Computed values

According to optB88-vdW, ordered Mo0.5W0.5STe (space group #187) (at a (0001) biaxial strain of -0.75%, indices referred to the ordered structure's axes) has a calculated energy of the lowest unoccupied state relative to the highest occupied state of 0.000 eV.
At the HSE06 level, the neutral Sb vacancy in Ga3SbAs2 (space group #156) (24-atom host supercell) (remark: doubtful: the step to a band edge, which was taken from another method's bands, may not hold here) shows a calculated energy of the lowest unoccupied state relative to the highest occupied state of 0.000 eV.
At the PBEsol level, a neutral Si vacancy (site 2 of 2) in R8 Si (space group R-3) (32-atom cell) shows a calculated energy of the lowest unoccupied state relative to the highest occupied state of 0.000 eV.
At the LDA level, the neutral Ge vacancy (site 2 of 5) in Ge5Si7 (space group #146) (24-atom host supercell) (remark: doubtful: the moment doesn't fit the electron count, so bands are partly filled on this k-mesh) shows a calculated energy of the lowest unoccupied state relative to the highest occupied state of 0.000 eV.